Calculated properties

Task: estimate the GGA-PBEsol result for Ta2W2Mo (No. 42) (-2.4% [001] uniaxial strain).
Answer: electronic density of states near the Fermi level (within about 0.2 eV) 0.542 states/eV per atom, elastic strain energy 8.671 meV atom⁻¹ and applied uniaxial stress (σ > 0 for tension) -7.012 GPa

Task: estimate the HSE result for lithium calcium aluminium fluoride (LiCAF) (+2% (0001) biaxial strain).
Answer: calculated direct band gap 9.797 eV
In experiments on unstrained LiCaAlF6 (P-31c), the optical gap is 10.7 eV (optical absorption edge).

Q: What does LDA give for ordered Ge0.75Sn0.25 (No. 115)?
A: The electronic density of states near the Fermi level (within about 0.2 eV) is 0.035 states/eV per atom.

Task: estimate the GGA-PBE result for Al2NP (No. 156).
Answer: calculated density 2.691 g/cc, ⟨dNN⟩ 2.049 Å, unit-cell parameter a 3.498 Å, lattice parameter c 17.28 Å and mean distance between the Al site and its first-shell neighbors 2.126 Å

Q: What does GGA-PBE give for Sc5InN6 (Cmmm) (+2% biaxial strain in the (100) plane)?
A: The electron effective mass m* is 0.28 m₀.

Q: What does MACE-MPA-0 (machine-learned potential) give for CoPt3Ge2Si2 (No. 6)?
A: The bulk modulus B0 is 173 GPa.

Q: What does r²SCAN give for GeSi2O6 (No. 21)?
A: The longest center-to-vertex distance in the Ge coordination polyhedron is 1.727 Å.

Q: What does PET-MAD-S 1.6 (machine-learned potential) give for ordered Mg0.5Zn0.5O (No. 164)?
A: The cell volume per atom is 9.5 Å^3/atom.

Q: What does GGA-PBE give for Ga3Al3P2As4 (No. 156) (under +2.25% shear between [1-100] and [0001]) (remark: doubtful)?
A: The electron effective mass m* is 0.11 m₀.

Q: What does GGA-PBE give for Pt3Cu3Al2 (R-3m)?
A: The electronic density of states near the Fermi level (within about 0.2 eV) is 0.319 states/eV per atom.

Task: estimate the PBE+rVV10L result for TiSnSe4 (No. 164) (+1.5% (0001) biaxial strain).
Answer: electronic density of states near the Fermi level (within about 0.2 eV) 0.223 states/eV per atom

Q: What does PW91 give for IrMoO4 (No. 65) (remark: not the ground state)?
A: The DOS at the Fermi level is 0.378 states/eV per atom, the spin polarization near EF is 22.84 % and the maximum atom-resolved spin moment is 0.783 Bohr magnetons.

Q: What does GGA-PBEsol give for Y2SnTiO6 (R32)?
A: The E_form is -2.71 eV atom⁻¹.

Task: estimate the revTPSS result for CaMgOS (R3m).
Answer: electron effective mass m* 0.34 m₀

Q: What does PET-MAD-S 1.6+D3(BJ) (machine-learned potential) give for ordered AlSe0.75S0.25 (No. 156)?
A: The elastic stiffness constant C44 is 7.87 GPa and the Hill-averaged Poisson ratio is 0.260.

Q: What does GGA-PBEsol give for a freestanding sheet of CoBrCl (strained +1% along both in-plane axes)?
A: The total magnetic moment per atom is 1.00 μB per atom.

Q: What does PBE+SOC give for SnSi2Ge3 (Cc) (remark: doubtful: it includes the strain energy of another functional's geometry)?
A: The relative energy E_rel (reference: Imm2 ordering) is -2.472 meV atom⁻¹.

Q: What does SevenNet-0 (machine-learned potential) give for Ba2ZrTiO6 (No. 225)?
A: The cell volume per atom is 14.2 Å^3/atom.

Q: What does GGA-PBEsol give for ordered Sc0.75In0.25N (No. 65)?
A: The calculated density is 5.515 g/cc and the ⟨dNN⟩ is 2.229 Å.

Task: estimate the rev-vdW-DF2 result for germanium(II) selenide (No. 62) (in the GeS lattice) (remark: doubtful: the gap is so narrow that the bands may be crossed or inverted).
Answer: calculated energy band gap 0.08 eV
Experimentally, unstrained GeSe (orthorhombic distorted rocksalt, Pnma) has a band gap of 1.1 eV.

Task: estimate the PBE+SOC result for body-centered cubic elemental tantalum.
Answer: electronic density of states near the Fermi level (within about 0.2 eV) 1.353 states/eV per atom and mean carrier speed at the Fermi energy 5.973 10⁵ m/s

Q: What does GGA-PBE give for Zr3AlN (No. 221) (in the Ti3AlN lattice)?
A: The calculated energy band gap is 0.00 eV.

Q: What does GGA-PBE give for YIn3N4 (No. 65) (-1.5% (100) biaxial strain)?
A: The unit-cell parameter a is 6.776 Å, the unit cell dimension b is 9.319 Å, the lattice parameter c is 3.350 Å, the calculated density is 7.683 g/cc, the ⟨dNN⟩ is 2.317 Å and the distance from nitrogen to the closest atom in its first coordination shell is 2.280 Å.

Task: estimate the PET-OMat-S (machine-learned potential) result for PtCu2Al3 (No. 42) (under 4.5 GPa pressure).
Answer: cell volume per atom 13.9 Å^3/atom